Simulation summary

DFT-HSE06 gives vacant O site near the boundary between non-crystalline SiO₂ and non-crystalline InGaZnO₄ (model 2) (a-SiO₂ side, 0.5 Å from interface 2, local coordination 1 Si + 2 Zn) (remark: one site in one model; this method missed its lab check) a Fermi-contact term A_iso for Si-29, atom of highest spin density, q = +1 of -933.3 MHz. HSE06 on r2SCAN geometries gives a Ga atom (bonded to 5 O; 3.87 Å from the defect) at interstitial H (charge -1; as a hydroxyl; nearest metals In at 2.7 Å, In at 2.7 Å, In at 3.0 Å, In at 3.3 Å and In at 3.5 Å) in a-In–Ga–Zn–O with cation ratio In:Ga:Zn = 3:1:1 (remark: such values missed their lab check; a learned potential made the glass; it may ionize in a larger cell; metals trap two of the electrons, and in HSE06 such forms are almost never as stable as charge +1) a C_Q(⁷¹Ga) of 6.4 MHz. ωB97M-V//r2SCAN+rVV10 predicts that Si(nPr)Cl3 adsorbed on amorphous SiO2 with 4.1 F per nm² (coverage 0.69 per nm², intact) (remark: not checked against measurements; one small patch, and a learned potential made the glass; the surface is metastable, as it has a lower form) has an adsorption energy, defined as E(adsorbate/surface) − E(surface) − E(free adsorbate) of -0.68 eV. scalar-relativistic LDA gives an isolated neutral Cr–Ga atom pair (lowest-energy state found, with respect to the isolated atoms) (remark: not checked against measurements) a pair potential V(r) at r = 2 Å of -0.451 eV, a pair potential V(r) at r = 2.2 Å of -1.372 eV and a pair potential V(r) at r = 2.4 Å of -1.780 eV. r2SCAN+rVV10 gives Hf₀.₅Zr₀.₅O₂ in the monoclinic P21/c phase with cation-site fractions of 12.5% Y and 6.25% Ti and a compensating O-site vacancy fraction of 3.12% (unstressed, disorder represented by a single Hf₁₃Zr₁₃Y₄Ti₂O₆₂ quasirandom cell) (remark: not checked against measurements) a calculated VBM–CBM gap (counting any defect levels) of 3.35 eV. harmonic transition-state theory on r2SCAN+rVV10//rev-vdW-DF2 predicts that the reaction H2O* + O* → 2 OH* on Ru(0001) precovered with 9.8 CO per nm² (1.02 nm² cell) (remark: the same calculation in rev-vdW-DF2 missed its lab check on clean surfaces' barriers) has a log₁₀(k_1/s⁻¹), forward step, per site with θ = 1 for each adsorbed reactant, T = 200 °C of 6.6, a log₁₀(k_1/s⁻¹), forward step, per site with θ = 1 for each adsorbed reactant, T = 300 °C of 7.6, a log₁₀(k_1/s⁻¹), forward step, per site with θ = 1 for each adsorbed reactant, T = 400 °C of 8.4 and a log10 of the site-normalized backward rate constant in s⁻¹ at unit coverages, 300 °C of 6.8. RPBE gives regular In-O bond near the a-Al₂O₃/a-InGaZnO₄ interface (3.3 Å into the amorphous InGaZnO4 from interface 2, total charge 0, reaction: In-O + HF → In-F + H-O) (remark: one path at one site in one model; the start was held apart, and is no minimum; the start is hardly a minimum; the path dips below its start; not checked against measurements) a ΔE_IS vs. neutral site + HF(g) of 0.64 eV. B2GP-PLYP-D3(BJ)//ωB97X-D3(BJ) predicts that the gas-phase dissociative ionization e⁻ + AlMeCl2 → AlMeCl⁺ + Cl + 2 e⁻ (remark: not checked against measurements) has an E_th (thermochemical, 0 K) of 11.96 eV. DFT-PBEsol gives Mg diffusing interstitially in 4H-SiC (P6₃mc) (path: the lowest for long-range travel within one plane, charge +2) (remark: not checked against measurements) an activation barrier for hopping of 2.38 eV, a migration volume ΔV_m = ∂E_m/∂P of 4.0 Å³, a dE_m/dε for in-plane biaxial strain, (001) plane (ε > 0 in tension) of 86 meV/%, a (∂E_m/∂ε)_min over orientations, uniaxial stress along [100], tension positive of 19 meV/% and a maximum strain derivative of the migration barrier over orientations, uniaxial stress along [100] (tensile strain positive) of 60 meV/%. HSE06 on r2SCAN geometries gives an In atom (bonded to 5 O; 3.47 Å from the defect) at an O vacancy holding one H (charge +1; as H on metal; the missing O was bonded to 3 In; nearest metals In at 2.1 Å, In at 2.3 Å, In at 2.5 Å, In at 3.1 Å and In at 3.2 Å) in a-InZnO (In:Zn = 5:1) (remark: such values missed their lab check, which had only other elements; a learned potential made the glass) a quadrupole coupling constant C_Q of ¹¹⁵In of 131 MHz. r2SCAN+rVV10 predicts that a single Mo adatom on a 1-ML pseudomorphic Ir overlayer on Rh(111) (remark: this method missed its lab check on metal adatoms; the program warned about an electronic state; the slab's magnetism may be an artefact; the added element's arrangement is assumed) has an E_ads (vs. isolated atom, negative = bound) of -4.952 eV. DFT-r2SCAN gives orthorhombic ReAl₆ (Cmcm) (remark: not checked against measurements) a ballistic conductance per unit area across the (001) plane of 0.319 ×10¹⁵ S/m², a ballistic conductance per unit area across the (100) plane of 0.190 ×10¹⁵ S/m², a ballistic conductance per unit area across the (010) plane of 0.288 ×10¹⁵ S/m², a ballistic conductance per unit area across the (110) plane of 0.242 ×10¹⁵ S/m², a ballistic conductance per unit area across the (101) plane of 0.244 ×10¹⁵ S/m² and a ballistic conductance per unit area across the (011) plane of 0.286 ×10¹⁵ S/m².